Within PBEsol+DMFT, Fe6NiPtN2 (iron nickel platinum nitride) (Fm-3m) is found to have a largest lasting moment of a d shell in the paramagnet of 1.904 μB, a largest instantaneous moment of a d shell of 2.438 μB and a mass enhancement of the quasiparticles of 4.278.